r²SCAN gives MgInSn2 in P4/mmm a states at the Fermi level per eV per atom of its element (In 5s) of 0.17, a states at the Fermi level per eV per atom of its element (In 5p) of 0.29, a states at the Fermi level per eV per atom of its element (Sn 5s) of 0.083 and a states at the Fermi level per eV per atom of its element (Sn 5p) of 0.46. r²SCAN predicts that Mg3RhAl3Si2 in #189 has a states at the Fermi level per eV per atom of its element (Rh 4d) of 0.24, a states at the Fermi level per eV per atom of its element (Al 3p) of 0.41 and a states at the Fermi level per eV per atom of its element (Si 3p) of 0.69. r²SCAN+rVV10 gives Pd3RhTe8 in C2/m a states at the Fermi level per eV per atom of its element (Pd 4d) of 0.23, a states at the Fermi level per eV per atom of its element (Rh 4d) of 0.23, a states at the Fermi level per eV per atom of its element (Te 5s) of 0.024 and a states at the Fermi level per eV per atom of its element (Te 5p) of 0.33. r²SCAN gives CoNi3Al4 in #123 a states at the Fermi level per eV per atom of its element (Co 3d) of 0.49, a states at the Fermi level per eV per atom of its element (Ni 3d) of 0.46 and a states at the Fermi level per eV per atom of its element (Al 3p) of 0.21. r²SCAN predicts that Y2CoGa in #11 has a states at the Fermi level per eV per atom of its element (Y 4d) of 0.70, a states at the Fermi level per eV per atom of its element (Co 3d) of 0.51, a states at the Fermi level per eV per atom of its element (Ga 4s) of 0.021 and a states at the Fermi level per eV per atom of its element (Ga 4p) of 0.60. r²SCAN gives Cu2As in #129 a states at the Fermi level per eV per atom of its element (Cu 3d) of 0.15, a states at the Fermi level per eV per atom of its element (As 4s) of 0.026 and a states at the Fermi level per eV per atom of its element (As 4p) of 0.54. r²SCAN gives YSc3Ga2 in #26 a states at the Fermi level per eV per atom of its element (Y 4d) of 0.63, a states at the Fermi level per eV per atom of its element (Sc 3d) of 0.72, a states at the Fermi level per eV per atom of its element (Ga 4s) of 0.008 and a states at the Fermi level per eV per atom of its element (Ga 4p) of 0.31. r²SCAN gives CoNi2PdAl4 in #166 a states at the Fermi level per eV per atom of its element (Co 3d) of 0.52, a states at the Fermi level per eV per atom of its element (Ni 3d) of 0.49, a states at the Fermi level per eV per atom of its element (Pd 4d) of 0.30 and a states at the Fermi level per eV per atom of its element (Al 3p) of 0.24. r²SCAN predicts that HfTiFe2 in #225 has a states at the Fermi level per eV per atom of its element (Hf 5d) of 0.11, a states at the Fermi level per eV per atom of its element (Ti 3d) of 0.17 and a states at the Fermi level per eV per atom of its element (Fe 3d) of 0.13. r²SCAN gives Mg2Rh4SnGe in P4/mmm a states at the Fermi level per eV per atom of its element (Rh 4d) of 0.52, a states at the Fermi level per eV per atom of its element (Sn 5s) of 0.018, a states at the Fermi level per eV per atom of its element (Sn 5p) of 0.32, a states at the Fermi level per eV per atom of its element (Ge 4s) of 0.032 and a states at the Fermi level per eV per atom of its element (Ge 4p) of 0.30. r²SCAN gives CaMg15 in P-6m2 a states at the Fermi level per eV per atom of its element (Ca 3d) of 1.11. r²SCAN predicts that Hf2NbAl in #123 has a states at the Fermi level per eV per atom of its element (Hf 5d) of 0.66, a states at the Fermi level per eV per atom of its element (Nb 4d) of 0.82 and a states at the Fermi level per eV per atom of its element (Al 3p) of 0.31. r²SCAN predicts that Cu3Au8 in C2/m has a states at the Fermi level per eV per atom of its element (Cu 3d) of 0.11 and a states at the Fermi level per eV per atom of its element (Au 5d) of 0.083. r²SCAN gives Hf3WAl8 in #160 a states at the Fermi level per eV per atom of its element (Hf 5d) of 0.69, a states at the Fermi level per eV per atom of its element (W 5d) of 0.88 and a states at the Fermi level per eV per atom of its element (Al 3p) of 0.11. r²SCAN predicts that Y5Si4 in #14 has a states at the Fermi level per eV per atom of its element (Y 4d) of 0.85 and a states at the Fermi level per eV per atom of its element (Si 3p) of 0.17. r²SCAN predicts that Ta2NbGa in #123 has a states at the Fermi level per eV per atom of its element (Ta 5d) of 0.55, a states at the Fermi level per eV per atom of its element (Nb 4d) of 0.32, a states at the Fermi level per eV per atom of its element (Ga 4s) of 0.003 and a states at the Fermi level per eV per atom of its element (Ga 4p) of 0.052. r²SCAN gives HfNi5Sb in #123 a states at the Fermi level per eV per atom of its element (Hf 5d) of 0.23, a states at the Fermi level per eV per atom of its element (Ni 3d) of 0.43, a states at the Fermi level per eV per atom of its element (Sb 5s) of 0.091 and a states at the Fermi level per eV per atom of its element (Sb 5p) of 0.34. r²SCAN predicts that Zr2CuSb3 in #115 has a states at the Fermi level per eV per atom of its element (Zr 4d) of 0.78, a states at the Fermi level per eV per atom of its element (Cu 3d) of 0.13, a states at the Fermi level per eV per atom of its element (Sb 5s) of 0.007 and a states at the Fermi level per eV per atom of its element (Sb 5p) of 0.22. r²SCAN+rVV10 gives La6Sb3Te2Se in #12 a states at the Fermi level per eV per atom of its element (Se 4p) of 0.048. r²SCAN predicts that Ni5Zn6 in #71 has a states at the Fermi level per eV per atom of its element (Ni 3d) of 0.58 and a states at the Fermi level per eV per atom of its element (Zn 3d) of 0.010. r²SCAN predicts that Ti6Co5Pd in #71 has a states at the Fermi level per eV per atom of its element (Ti 3d) of 1.09, a states at the Fermi level per eV per atom of its element (Co 3d) of 0.25 and a states at the Fermi level per eV per atom of its element (Pd 4d) of 0.41. r²SCAN predicts that Ti4ZnGaN2 in #187 has a states at the Fermi level per eV per atom of its element (Ti 3d) of 0.74, a states at the Fermi level per eV per atom of its element (Zn 3d) of 0.017, a states at the Fermi level per eV per atom of its element (Ga 4s) of 0.011, a states at the Fermi level per eV per atom of its element (Ga 4p) of 0.062 and a states at the Fermi level per eV per atom of its element (N 2p) of 0.024. r²SCAN+rVV10 gives NiCr2Te6 in #162 a states at the Fermi level per eV per atom of its element (Ni 3d) of 0.23, a states at the Fermi level per eV per atom of its element (Cr 3d) of 0.27, a states at the Fermi level per eV per atom of its element (Te 5s) of 0.008 and a states at the Fermi level per eV per atom of its element (Te 5p) of 0.46. r²SCAN predicts that Ni3CuGe in #63 has a states at the Fermi level per eV per atom of its element (Ni 3d) of 0.62, a states at the Fermi level per eV per atom of its element (Cu 3d) of 0.11, a states at the Fermi level per eV per atom of its element (Ge 4s) of 0.053 and a states at the Fermi level per eV per atom of its element (Ge 4p) of 0.24.